When a neutral Bᵢ center in hcp iridium (#194) (simulation box of 36 atoms) is calculated with MS2, the density of states N(E) averaged over approximately EF ± 0.4 eV is 1.123 states/eV per atom.
When a Zn(Cu) center (site 3 of 3) in Sn₄Cu₃Pt (#10) (8.33% Zn-doped) is calculated with r²SCAN+SOC, the density of states N(E) averaged over approximately EF ± 0.4 eV is 0.354 states/eV per atom.
We ran PBE+D3 on lanthanum dodecaboride (LaB₁₂) (#225) and found that its density of states N(E) averaged over approximately EF ± 0.4 eV is 0.082 states/eV per atom.
We ran DFT-PBEsol on Ga₅CoY (#123) and found that its density of states N(E) averaged over approximately EF ± 0.4 eV is 0.358 states/eV per atom.
When MgY2 (R32) is calculated with RPBE, the density of states N(E) averaged over approximately EF ± 0.4 eV is 1.300 states/eV per atom.
We ran DFT-PBE on a P(S) center (site 3 of 4) in Nb₃S₂O₂ (#6) (12.5% P-doped) and found that its density of states N(E) averaged over approximately EF ± 0.4 eV is 0.414 states/eV per atom.
We ran DFT (r2SCAN) on NiAs-type nickel bismuthide (11-20) (slab thickness = 6.2 Å) and found that its density of states N(E) averaged over approximately EF ± 0.4 eV is 0.727 states/eV per atom.
When a Pb(In) center in antiperovskite InSc₃N (#221) (25% Pb-doped) is calculated with DFT (r2SCAN), the density of states N(E) averaged over approximately EF ± 0.4 eV is 0.489 states/eV per atom.
When S substituting for B in hexagonal ReB2 (P63/mmc) (1 in 16) is calculated with DFT-PBEsol, the density of states N(E) averaged over approximately EF ± 0.4 eV is 0.164 states/eV per atom.
When a neutral V(Co) center in cobalt aluminide (CoAl) (#166) (simulation box of 32 atoms) is calculated with DFT-PBEsol, the density of states N(E) averaged over approximately EF ± 0.4 eV is 0.886 states/eV per atom, the spin polarization near the Fermi level is -27.12 % and the largest local spin magnetic moment μ_spin is 0.792 μB.
We ran DFT-PBE on a neutral H interstitial in Ga2NAs (R3m) (28-atom cell) and found that its density of states N(E) averaged over approximately EF ± 0.4 eV is 0.174 states/eV per atom.
We ran DFT (LDA) on Sc₂AgNaTe₂Se₂ (#123) and found that its density of states N(E) averaged over approximately EF ± 0.4 eV is 0.312 states/eV per atom.
We ran PBE+D3(BJ) on a neutral Li-on-Mg antisite in Li2Mg (Cmcm) (36-atom cell) and found that its density of states N(E) averaged over approximately EF ± 0.4 eV is 0.489 states/eV per atom.
We ran RPBE on a N(C) center in CrCTe (#31) (25% N-doped) and found that its density of states N(E) averaged over approximately EF ± 0.4 eV is 0.385 states/eV per atom, its spin polarization near the Fermi level is 66.06 %, its net magnetic moment of the simulation cell (spin only) is 9.851 μB and its largest local spin magnetic moment μ_spin is 2.798 μB.
When a Zr(La) center in lanthanum hexaboride (LaB₆) (#221) (substituted fraction x = 1/4) is calculated with AM05, the density of states N(E) averaged over approximately EF ± 0.4 eV is 0.146 states/eV per atom.
We ran DFT (LDA) on P substituting for S (site 2 of 3) in ZrTiS3Se (P3m1) (1 in 12) (remark: doubtful) and found that its density of states N(E) averaged over approximately EF ± 0.4 eV is 0.306 states/eV per atom.
When BaNa₄Cs (#187) is calculated with DFT-PBEsol, the density of states N(E) averaged over approximately EF ± 0.4 eV is 0.761 states/eV per atom.
When a Ba(Sr) center in cubic Laves phase Pd₂Sr (#227) (25% Ba-doped) is calculated with rev-vdW-DF2, the density of states N(E) averaged over approximately EF ± 0.4 eV is 0.421 states/eV per atom.
When NiFeB₂ (#31) is calculated with DFT (LDA), the density of states N(E) averaged over approximately EF ± 0.4 eV is 0.484 states/eV per atom.
When WIrO4 (P-421m) is calculated with PW91, the density of states N(E) averaged over approximately EF ± 0.4 eV is 0.454 states/eV per atom.
We ran revTPSS on an Al(Ge) center in tungsten digermanide (WGe₂) (#139) (substituted fraction x = 1/18) and found that its density of states N(E) averaged over approximately EF ± 0.4 eV is 0.265 states/eV per atom.
We ran PW91 on a neutral Hᵢ center in fcc gold (simulation box of 27 atoms) (remark: doubtful) and found that its density of states N(E) averaged over approximately EF ± 0.4 eV is 0.279 states/eV per atom.
We ran DFT-PBEsol on LiCu3 (I4/mmm) (remark: doubtful) and found that its density of states N(E) averaged over approximately EF ± 0.4 eV is 0.316 states/eV per atom.
When RuSi₂ (#225) is calculated with DFT-PBEsol, the density of states N(E) averaged over approximately EF ± 0.4 eV is 0.634 states/eV per atom.
We ran DFT-PBE on YHoN2 (P4/mmm) and found that its density of states N(E) averaged over approximately EF ± 0.4 eV is 2.183 states/eV per atom, its spin polarization near the Fermi level is -98.28 % and its largest local spin magnetic moment μ_spin is 3.864 μB.
When a Zn(Ga) center in gallium arsenide (GaAs) (#164) (substituted fraction x = 1/18) is calculated with DFT-PBE, the density of states N(E) averaged over approximately EF ± 0.4 eV is 0.474 states/eV per atom.
When Ru4GeB (P4mm) is calculated with revTPSS, the density of states N(E) averaged over approximately EF ± 0.4 eV is 0.811 states/eV per atom.
We ran RPBE on NbVO₄ (#113) and found that its density of states N(E) averaged over approximately EF ± 0.4 eV is 0.339 states/eV per atom, its spin polarization near the Fermi level is 88.65 % and its largest local spin magnetic moment μ_spin is 1.624 μB.
We ran DFT-PBEsol on a neutral Re(Ru) center in Ru₃Re (#194) (simulation box of 24 atoms) and found that its density of states N(E) averaged over approximately EF ± 0.4 eV is 0.700 states/eV per atom.
When a Ni(Cu) center in TlCu₂Te₂ (#139) (substituted fraction x = 1/10) is calculated with DFT (LDA), the density of states N(E) averaged over approximately EF ± 0.4 eV is 0.414 states/eV per atom.
When GeSiCSn (#6) is calculated with DFT (r2SCAN), the density of states N(E) averaged over approximately EF ± 0.4 eV is 0.081 states/eV per atom.
We ran DFT-PBE on a sheet of YCI and found that its density of states N(E) averaged over approximately EF ± 0.4 eV is 0.246 states/eV per atom.